## α-Hg2MoO4 (C2/c), sheet, 2 layers
DFT-LDA results
conduction-band effective mass: 0.50 mₑ

## MgMnO3 ilmenite, Mn_i^× defect, cell size N_atoms = 40
GGA-PBEsol results
total spin moment per cell: 3.001 μB
highest spin moment of any atom: 2.938 μB